First-principles data

Q: What does r²SCAN give for a Ga atom (bonded to 5 O; 3.32 Å from the defect) at an O vacancy (charge 0; the missing O was bonded to 2 In and 1 Ga; nearest metals Ga at 1.5 Å, In at 1.9 Å, In at 2.4 Å, In at 3.2 Å and Ga at 3.3 Å) in a-InGaO (In:Ga = 2:1) (remark: not checked against measurements; a learned potential made the glass; with the core hole its sign may differ)?
A: The Ga 1s binding energy shift in the initial-state approximation, relative to the Ga mean in the pristine film is 0.13 eV and the initial-state contribution to the Ga 1s binding energy shift, referenced to the same atom with no defect present is -0.13 eV.

Q: What does RPBE give for Co diffusion along the coincidence interface of Cu(111) with C-terminated 3C-SiC(-1-1-1) (13:9 lattice match, 13.9° rotation, strains of -1.4% and -1.4% in SiC) (remark: the same calculation in r2SCAN missed its lab check; an idealized interface)?
A: The Q along [-101] (formation + migration) is 1.13 eV, the Q along [1-21] (formation + migration) is 1.13 eV, the activation energy in the easiest direction minus the bulk value is -0.71 eV and the effective boundary activation energy with segregation, Qgb + E_seg, minus the bulk activation energy (lowest-Q direction) is -0.87 eV.

Q: What does ωB97M-V/SMD//B3LYP-D4 give for the second transition state in the aqueous oxidation of the Si-P bond of SiH2(OH)-PH2 (a cluster model of phosphorus-doped silicon) by H2O2 with F⁻ (3 further explicit waters, etchant at 1 mol/L, its parts already together, multistep oxidation; at this point: P-O forms, Si-P breaks, O-O breaks and 2 H transfers)?
A: The Wiberg bond index of the Si–P bond to the leaving group is 0.60, the IAO-derived charge of the silicon center is 1.14 e and the IAO partial charge of the leaving phosphorus atom is -0.30 e.

Q: What does RPBE//rev-vdW-DF2 give for CH3CH(CH3)CH(CH3)CH3* → CH3CH(CH3)C(CH3)CH3* + H* on Al/Ru-terminated RuAl(110) (remark: the reactant is unbound in this method, so this means little)?
A: The activation energy from the adsorbed reactant is 1.27 eV.

Q: What does rev-vdW-DF2 give for atomic oxygen incorporated interstitially just below the (110)-oriented W surface (O coverage 10.5 atoms/nm² (6 per cell), most weakly bound atom at its most stable subsurface site within 2.15 Å of the surface, the rest staying adsorbed) (remark: this method missed its lab check on pure metals)?
A: The E_rel with respect to O_ads is 3.71 eV.

Task: estimate the RPBE//r²SCAN+rVV10 result for the reaction Fe* + Cl* + HI(g) → FeI* + HCl(g) at a top Fe atom (originally bonded to 5 Cl) on (10-14) surface of FeCl2 (1.50 nm² surface cell) (remark: not checked against measurements; its electronic state is in doubt).
Answer: reaction energy of ligand uptake 0.01 eV

Task: estimate the HSE06 ΔSCF result for an O atom (bonded to 3 Hf at 1.95 to 2.78 Å; 2.6 Å from the defect's centre; 7.2 Å into the amorphous HfO2 from the interface) at an O vacancy (charge +2; 5.3 Å into the amorphous HfO2 from the interface) in a stack of (001)Si/HfO2 structure (remark: atoms' shifts narrowly missed their lab check; one small model of the interface; includes a wider rearrangement of the stack; atoms move off their sites; the defect has rebonded away from its first site; not converged with the cell's size).
Answer: O 1s chemical shift relative to the same atom in the absence of the defect 0.67 eV

Q: What does PBEsol give for the band of the O-H stretch of OH bonded to Si (one mode per cell) at the reacting site before the step (O)2Hf(NEtMe)2* + H2O → (O)2Hf(NEtMe)(OH)* + HNEtMe (earlier: Hf(NEtMe)4 binds at O-H and loses NEtMe as HNEtMe, then the grafted group loses NEtMe as HNEtMe to another O-H) on amorphous SiO2 surface model (OH coverage = 4.1 nm⁻²) (cell area 1.5 nm²) (remark: not checked against measurements; one small patch, and a learned potential made the glass)?
A: The integrated IR absorption intensity per cell, polarised along the surface normal is 30 km/mol.

Task: estimate the DD-PBE0 on HSE06 geometries result for Hg on the Ge site in tetragonal GeO2 (charge -1, spin 1/2, about D2h symmetry, nucleus: Hg with 6 O at 2.09 to 2.15 Å, part of the defect and with the most spin).
Answer: spin-up minus spin-down electron count in the atom's Voronoi cell 0.314 electrons

Task: estimate the transition-state theory with Eckart tunneling on ωB97M-V//ωB97X-D3(BJ) result for the gas-phase abstraction MoCp2Cl2 + CH3 → MoCp2Cl + CH3Cl (remark: not checked against measurements).
Answer: log10 of the high-pressure-limit rate constant (cm³ molecule⁻¹ s⁻¹) at 100 °C -20.6, log10 of the high-pressure-limit rate constant (cm³ molecule⁻¹ s⁻¹) at 200 °C -19.1, log10 of the high-pressure-limit rate constant (cm³ molecule⁻¹ s⁻¹) at 300 °C -18.1 and log10 of the high-pressure-limit rate constant (cm³ molecule⁻¹ s⁻¹) at 400 °C -17.4

Task: estimate the PW6B95-D3(BJ)//ωB97X-D3(BJ) result for an intermediate of the gas-phase ligand exchange Ru(Me-amd)2(CO)2 + AlCl3 → Ru(Me-amd)Cl(CO)2 + Al(Me-amd)Cl2 (singlet, with both the old and the new bonds; Me-amd: N,N'-dimethylacetamidinate) (remark: not checked against measurements).
Answer: ΔH(298 K) relative to separated reactants -185.7 kJ/mol

Task: estimate the optB88-vdW//rev-vdW-DF2 result for CH3OH(a) → CH3O(a) + H(a) on the Mo(321) surface with a preadsorbed fluorine density of 10.8 atoms/nm² (surface cell area 1.11 nm²) (remark: the same calculation in rev-vdW-DF2 missed its lab check on clean surfaces' barriers; any barrier to entering the layer is left out).
Answer: transition-state energy referenced to the vapor-phase reactant -0.08 eV

Q: What does r²SCAN+rVV10 give for SiH(NMe2)3 adsorbed on hydroxylated wurtzite ZnO(0001), with 5.6 bridging OH per nm² (non-dissociative adsorption, θ = 0.92 nm⁻²) (remark: the slab has an unscreened polarization field; a bond of the surface opens)?
A: The min. d(N–Zn), adsorbate N to surface Zn is 2.08 angstrom, the min. d(Si–O), adsorbate Si to surface O is 1.75 angstrom, the largest change in Si-N bond length on adsorption is 0.212 angstrom, the largest change in C-N bond length on adsorption is 0.033 angstrom and the largest change in Si-H bond length on adsorption is 0.022 angstrom.

Q: What does HSE06-D3(BJ)//r²SCAN+rVV10 give for the reaction Mg(C5H5)2(g) → MgC5H5* + C5H5* (dissociative adsorption; MgC5H5 goes to the In atom and C5H5 to the P atom) at two top atoms that face each other across a trough (bare In and bare P) on clean (110) face of InP (1.47 nm² surface cell) (remark: not checked against measurements)?
A: The adsorption energy of the reactant before it reacts (negative values mean binding) is -1.34 eV and the reaction energy ΔE, separated reactants → product is -0.19 eV.

Task: estimate the HISS result for interstitial hydrogen in amorphous indium gallium zinc oxide (In:Ga:Zn = 2:2:1) (remark: a learned potential made the glass; the activation energy is too high, to judge by measurements).
Answer: standard deviation over samples of the long-range migration barrier from the deepest site, charge +1 0.20 eV

Task: estimate the PBE0-D3(BJ)//ωB97X-D3(BJ) result for the gas-phase dissociative electron attachment e⁻ + Si(OMe)3(dmp) → Si(OMe)2(dmp)⁻ (rearranged) + OCH3 (dmp: 3-dimethylaminopropyl) (remark: not checked against measurements).
Answer: Eth (thermochemical, 0 K) 3.84 eV

Q: What does PBEsol give for the band of the antisymmetric Ga-C stretch of CH3 bonded to Ga (one mode per cell) at the reacting site after the step GaMe3 → GaMe2* + Me* on bare Ir(111) (1.0 nm² cell) (remark: not checked against measurements; the product may have lower forms)?
A: The integrated IR absorption intensity per cell, polarised along the surface normal is 0.2 km/mol.

Task: estimate the ωB97M-V/SMD//B3LYP-D4 result for the aqueous reaction Si(CH3)2(OSiH3)(C(CH3)3) + H2O → Si(OH)(CH3)2(C(CH3)3) + SiH3(OH) (non-ionized species at 1 mol·L⁻¹ in pure water, solvent not modeled explicitly) (remark: checked against only a few measurements).
Answer: G(products) − G(reactants) at 25 °C 8.1 kJ/mol and electronic energy of reaction 23.8 kJ/mol

Task: estimate the harmonic transition-state theory on r²SCAN+rVV10//rev-vdW-DF2 result for the reaction AlCpI2* → AlCpI* + I* on Al/Cu-terminated η2-CuAl(001) (axes b < c < a) (remark: the same calculation in rev-vdW-DF2 missed its lab check on barriers; the barrier may be too low, as DFT didn't follow the whole path).
Answer: log₁₀ of the surface reaction probability per collision from the gas phase at 300 °C 0.0

Q: What does ωB97X-D3(BJ) give for the transition state of the gas-phase protolysis Mo((CH3)3CN)2(N(CH3)2)2 + CH3OH → Mo((CH3)3CN)2(N(CH3)2)(CH3O) + HN(CH3)2 (reaction path with spin multiplicity 1)?
A: The Mo-N distance (breaking bond) is 2.16 angstrom, the Mayer bond order of the scissile molybdenum–nitrogen bond is 0.64, the H-O distance (breaking bond) is 1.13 angstrom, the Mayer bond order of the scissile hydrogen–oxygen bond is 0.62, the incipient Mo–O bond distance is 2.31 angstrom and the MBO of the forming Mo–O bond is 0.41.

Task: estimate the r²SCAN+rVV10 result for NF3 adsorbed on Si(111)-(1×1)-Cl with monolayer Cl termination of the top Si atoms (non-dissociative adsorption, θ = 0.87 nm⁻²).
Answer: E_def,surf 0.00 eV, deformation energy of the adsorbate 0.00 eV, E_int between the deformed adsorbate and surface -0.15 eV, non-local dispersion part of the adsorption energy -0.10 eV, adsorption ΔZPE 0.01 eV and highest harmonic vibrational frequency of the adsorbate 1045 cm^-1

Task: estimate the HSE06 result for Ti on Zr's site next to interstitial O in monoclinic ZrO2 (P21/c) (in its lowest form at each charge) (remark: the supercell may bias an open shell's anisotropy; not checked against measurements).
Answer: formation energy change ΔE_form at the VBM for defect charge +1 and a -1.5% hydrostatic change in cell volume 36 meV, formation energy change ΔE_form at the VBM for defect charge +1 and a +1.5% hydrostatic change in cell volume -32 meV, E_form(ε_biax = -2%) − E_form(ε_biax = 0), (001) plane, q = +1, EF = EV -229 meV, E_form(ε_biax = +2%) − E_form(ε_biax = 0), (001) plane, q = +1, EF = EV 127 meV, strain-induced shift in formation energy for charge state q = +1 with EF at the valence band maximum, uniaxial stress along [100], ε = -1% -6 meV and strain-induced shift in formation energy for charge state q = +1 with EF at the valence band maximum, uniaxial stress along [100], ε = +1% 14 meV

Q: What does HSE06 give for C on Si's site next to Ge on Si's site in beta-Si3N4 (P63/m) (charge +1, spin 1/2, about C1 symmetry, nucleus: Si with 4 N at 1.72 to 1.73 Å, 1.72 Å from the atom with the most spin)?
A: The spin-up minus spin-down electron count in the atom's Voronoi cell is 0.011 electrons, the s-orbital spin population in the atom's PAW sphere is -0.003 electrons, the p-projected spin magnetization within the atom's PAW sphere is -0.006 electrons and the d-orbital spin population in the atom's PAW sphere is 0.010 electrons.

Q: What does PBE0-D3(BJ)/SMD//B3LYP-D4 with no outer waters give for the aqueous conversion of [VF(OH)3(H2O)]⁻ (trigonal bipyramidal, triplet) to [VF(OH)3]⁻ (tetrahedral, triplet) (liquid water as the balancing species) (remark: not checked against measurements)?
A: The standard-state Gibbs free energy change (25 °C) is 13.1 kJ/mol.

Q: What does harmonic transition-state theory on r²SCAN+rVV10//rev-vdW-DF2 give for *Mo(NH2)(PF3)3 → *Mo(PF3)3 + *NH2 on β-Mo2N(001) (Mo/N-terminated) (remark: the same calculation in rev-vdW-DF2 missed its lab check on barriers)?
A: The log10(kf/s⁻¹) at 200 °C is 2.6, the log10(kf/s⁻¹) at 300 °C is 4.5, the log10(kf/s⁻¹) at 400 °C is 5.8 and the log10 kb (s⁻¹ per site, unit coverages) at 300 °C is 9.5.

Task: estimate the HSE06 ΔSCF on r²SCAN geometries result for the O atom (of those within 4 Å) whose 1s level changes most at an O vacancy (charge 0) in amorphous indium gallium zinc oxide with an atomic ratio of In:Ga:Zn = 3:1:1 (remark: not checked against measurements; a learned potential made the glass; some sites may ionize in a larger cell; some sites aren't minima in HSE06; some sites include a lasting rearrangement of the glass).
Answer: mean O 1s core-level binding-energy shift over the 6 sites bonded to 3 In (relative to the O mean in the defect-free film) -0.40 eV, site-averaged oxygen 1s core-electron binding energy shift (ΔCEBE) for the 4 sites bonded to 3 indium and 1 gallium atoms, relative to the oxygen mean in the defect-free film 0.58 eV and ΔEB(O 1s) relative to the O average in the defect-free film (mean of the 3 sites coordinated to 1 In, 1 Ga and 2 Zn) 0.37 eV

Q: What does r²SCAN give for Pt on Ga's site in zinc-blende GaP (F-43m) (net spin 2 μB at charge +1 and 3 μB at charge 0) (remark: the spin is unsure; such energies were too low in their lab check)?
A: The vertical transition energy for radiative electron capture, initial charge state +1 is 1.54 eV, the optical ionization energy (vertical) for electron detrapping from charge 0 is 1.74 eV, the vertical photoluminescence energy for hole capture at charge 0 is 0.11 eV and the E_abs for hole photoemission to the valence band from q = +1 (vertical) is 0.30 eV.

Q: What does transition-state theory with Eckart tunneling on CCSD(T)//ωB97X-D3(BJ) give for the gas-phase reaction H2O + SiCl(OSiH3)3 → HCl + Si(OH)(OSiH3)3 (second reactant: a molecular model of a chloride; surface modeled: silica) (remark: not checked against measurements)?
A: The log10 of the high-pressure-limit rate constant (cm³ molecule⁻¹ s⁻¹) at 100 °C is -26.2, the log10 of the high-pressure-limit rate constant (cm³ molecule⁻¹ s⁻¹) at 200 °C is -23.6, the log10 of the high-pressure-limit rate constant (cm³ molecule⁻¹ s⁻¹) at 300 °C is -21.9 and the log10 of the high-pressure-limit rate constant (cm³ molecule⁻¹ s⁻¹) at 400 °C is -20.7.

Q: What does rev-vdW-DF2 give for the reaction Al(CH3CH(CH2)CH3)(iPr-amd)* → Al(iPr-amd)* + CH3CH(CH2)CH3* on Al-terminated Ni2Al3(10-11) (iPr-amd: N,N'-diisopropylacetamidinate) (remark: this method puts whole depositions too far uphill)?
A: The reaction energy relative to isolated adsorbed species, without coadsorbate interactions is 0.27 eV.

Task: estimate the ωB97M-V/SMD//B3LYP-D4 result for the splitting of the silicon–oxygen bond in Si(OH)3-OH by an F⁻ ion in water (1 M etchant, no further explicit water, associative path) (remark: this method missed its lab check; with so few waters the barrier may be far off).
Answer: Δ‡G at 25 °C (greatest increase from the reactants or any preceding local minimum) 62.1 kJ/mol and log₁₀(k_TST/s⁻¹) per bond (25 °C, [etchant] = 1 M) 1.9

Task: estimate the transition-state theory on ωB97M-V//r²SCAN+rVV10 result for the reaction O-H* + Ga(NMe2)3 → O-Ga(NMe2)2* + HNMe2 (first ligand exchange) on hydroxylated monoclinic HfO2(-111) surface with terminal and bridging OH densities of 2.3 and 2.3 nm⁻², respectively (1.31 nm² surface cell) (remark: r2SCAN+rVV10 missed its lab check on barriers; the reference surface relaxed to a lower form; the surface rearranged as it relaxed).
Answer: log10(k/s⁻¹) from the adsorbed state at 100 °C 6.1, log10(k/s⁻¹) from the adsorbed state at 200 °C 7.7, log10(k/s⁻¹) from the adsorbed state at 300 °C 8.7 and log10(k/s⁻¹) from the adsorbed state at 400 °C 9.4

Task: estimate the RPBE + harmonic transition-state theory on rescaled r²SCAN geometries and vibrations result for P(i) diffusion in Ta2N (P-31m) (P replacing N at rest, the N atom expelled, D along [001] (slowest direction)) (remark: not checked against measurements; the lowest interstitial has a host atom off its site, which may take a high barrier to reach; in the undisturbed crystal it would dissolve less, bind to vacancies more strongly and perhaps move faster; one saddle of the network is mostly a move of host atoms, with an assumed prefactor; reaching this path from the most stable site may cost more).
Answer: log10 of the diffusion coefficient in m²/s at 100 °C -47.2, log10 of the diffusion coefficient in m²/s at 400 °C -29.0, log10 of the diffusion coefficient in m²/s at 800 °C -20.6, activation energy for diffusion from the Arrhenius slope at 400 °C 3.02 eV and log10 of the diffusion pre-exponential factor D0 (m²/s) at 400 °C -6.4